Computed values

DFT-LDA run on La3Ni8Sn (Cm) finished: density of states within about 0.4 eV of the Fermi energy = 0.775 states/eV per atom
r2SCAN+SOC run on ordered Nb₂W₀.₅Mo₂.₅ (P4/mmm), neutral niobium antisite on the tungsten site, 40-atom supercell finished: density of states within about 0.4 eV of the Fermi energy = 0.597 states/eV per atom
GGA-PBEsol run on Sc₂RuNi (Fm3̄m), substitutional zirconium on the scandium site, sublattice concentration 1/16 finished: density of states within about 0.4 eV of the Fermi energy = 0.469 states/eV per atom
r²SCAN run on La4Ni3Sb8 (Fmm2), Ga substituting for Sb (site 3 of 3), 1 in 16 finished: density of states within about 0.4 eV of the Fermi energy = 0.515 states/eV per atom
r²SCAN run on Nb3Ir (Pm-3n), Ag substituting for Ir, 1 in 8 finished: density of states within about 0.4 eV of the Fermi energy = 0.759 states/eV per atom
DFT-LDA run on Ta₃Nb₂C₂N₃ (P3m1) finished: density of states within about 0.4 eV of the Fermi energy = 0.450 states/eV per atom
GGA-PBEsol run on Fe₂Pd₅Au (Pbam), neutral palladium vacancy defect (site 1 of 3), 32-atom supercell finished: density of states within about 0.4 eV of the Fermi energy = 1.018 states/eV per atom, spin polarization P close to the Fermi level = -62.30 %, net magnetic moment of the simulation cell (spin only) = 32.8 Bohr magnetons, maximum atom-resolved spin moment = 3.333 Bohr magnetons
GGA-PBEsol run on Mg₂NiAl₃ (P6₃/mmc) finished: density of states within about 0.4 eV of the Fermi energy = 0.330 states/eV per atom, VRH shear modulus G = 50.25 GPa, VRH-averaged elastic modulus E = 126.3 GPa, C11 = 149.6 GPa, C12 = 59.37 GPa, C13 = 44.91 GPa